DFT results

Q: What does hybrid DFT (HSE06) give for Zn2Hg2SeTe3 (P3m1)?
A: The mean electron mass is 0.05 m_e.

Task: estimate the PBEsol+D4 result for Ga<sub>3</sub>Hg<sub>3</sub>I<sub>3</sub>SeTe<sub>2</sub> (P31m, trigonal).
Answer: mean electron mass 0.11 m_e

Q: What does optB88-vdW give for Br<sub>5</sub>InRb<sub>2</sub> (P4/mmm, tetragonal)?
A: The mean electron mass is 0.40 m_e.

Task: estimate the MGGAC result for O<sub>3</sub>Sr<sub>2</sub>Zn (Immm, orthorhombic).
Answer: mean electron mass 0.37 m_e

Task: estimate the hybrid DFT (HSE06) result for CdCu<sub>2</sub>O<sub>4</sub>Si (C2/m, monoclinic).
Answer: mean electron mass 0.49 m_e

Task: estimate the HLE17 result for Br<sub>4</sub>In<sub>2</sub>Se (I4/mmm, tetragonal).
Answer: mean electron mass 1.00 m_e

Q: What does hybrid DFT (HSE06) give for CdHgO<sub>3</sub>Zn (P1, triclinic)?
A: The mean electron mass is 0.11 m_e.

Task: estimate the DFT (r2SCAN) result for H<sub>6</sub>IrNaSr (P3m1, trigonal).
Answer: mean electron mass 0.96 m_e

Q: What does hybrid DFT (HSE06) give for ordered Mg<sub>0.5</sub>Cd<sub>0.25</sub>Zn<sub>0.25</sub>Te<sub>0.75</sub>Se<sub>0.25</sub> (Pmm2, orthorhombic)?
A: The mean electron mass is 0.16 m_e.

Q: What does DFT (r2SCAN) give for B<sub>3</sub>Ca<sub>4</sub>N<sub>6</sub>Na (Im-3m, cubic)?
A: The mean electron mass is 0.41 m_e.

Task: estimate the TASK result for CaMgP<sub>4</sub>Si<sub>2</sub> (I-4, tetragonal).
Answer: mean electron mass 0.84 m_e

Task: estimate the hybrid DFT (HSE06) result for MgWS4 (P2/c).
Answer: mean electron mass 0.32 m_e

Task: estimate the rSCAN result for ordered Ga<sub>0.2</sub>Al<sub>0.8</sub>N (I4/m, tetragonal).
Answer: mean electron mass 0.47 m_e

Q: What does DFT (LDA) give for CaGa<sub>2</sub>Se<sub>4</sub> (P-42m, tetragonal)?
A: The mean electron mass is 0.17 m_e.

Task: estimate the AK13 result for AlAsCdS (R3m, rhombohedral).
Answer: mean electron mass 0.26 m_e

Task: estimate the r2SCAN+SOC result for LaMoN<sub>3</sub> (Cmcm, orthorhombic).
Answer: mean electron mass 1.18 m_e

Q: What does DFT-PBEsol give for ZnLa2SiO6 (R-3)?
A: The mean electron mass is 1.55 m_e.

Task: estimate the AM05 result for Sr2Zn2Sb2O (P63/mmc).
Answer: mean electron mass 0.23 m_e

Task: estimate the DFT-PBEsol result for ordered Na<sub>0.75</sub>Li<sub>0.25</sub>Cl (Imm2, orthorhombic).
Answer: mean electron mass 0.47 m_e

Q: What does HLE17 give for AgGaP2Se6 (C2)?
A: The mean electron mass is 0.29 m_e.

Q: What does hybrid DFT (HSE06) give for CaCd<sub>2</sub>Cs<sub>2</sub>Te<sub>4</sub> (C2/m, monoclinic) (remark: doubtful)?
A: The mean electron mass is 0.25 m_e.

Q: What does DFT (r2SCAN) give for Ge<sub>5</sub>HfN<sub>8</sub> (F-43m, cubic)?
A: The mean electron mass is 0.20 m_e.

Task: estimate the DFT (LDA) result for PtS<sub>4</sub>Se<sub>2</sub>Sn<sub>3</sub>Te<sub>2</sub> (Cm, monoclinic).
Answer: mean electron mass 0.39 m_e

Q: What does DFT-PBEsol give for ordered Cs<sub>0.5</sub>K<sub>0.5</sub>AgO<sub>2</sub> (C2, monoclinic) (remark: doubtful)?
A: The mean electron mass is 1.75 m_e.

Task: estimate the DFT (r2SCAN) result for AsIZn<sub>2</sub> (I-42d, tetragonal).
Answer: mean electron mass 0.13 m_e

Q: What does DFT (r2SCAN) give for AgBaH<sub>6</sub>Ir (F-43m, cubic)?
A: The mean electron mass is 0.66 m_e.

Task: estimate the GAM result for AlAs<sub>4</sub>Ga<sub>5</sub>P<sub>2</sub> (R3, rhombohedral).
Answer: mean electron mass 0.08 m_e

Q: What does vdW-DF2 give for BiCo<sub>2</sub>SbZr<sub>2</sub> (P-4m2, tetragonal) (1/1 SL) (remark: doubtful)?
A: The mean electron mass is 1.71 m_e.

Task: estimate the DFT-PBEsol result for SeTe<sub>2</sub>Zn<sub>3</sub> (Pmm2, orthorhombic).
Answer: mean electron mass 0.09 m_e

Task: estimate the DFT (r2SCAN) result for Mg<sub>2</sub>Pb<sub>3</sub>S<sub>5</sub> (R-3m, rhombohedral).
Answer: mean electron mass 0.34 m_e

Task: estimate the TASK result for CaMgS<sub>2</sub> (P4/mmm, tetragonal).
Answer: mean electron mass 0.44 m_e

Task: estimate the hybrid DFT (HSE06) result for BiNbO<sub>4</sub> (Cmc2<sub>1</sub>, orthorhombic) (remark: doubtful).
Answer: mean electron mass 0.91 m_e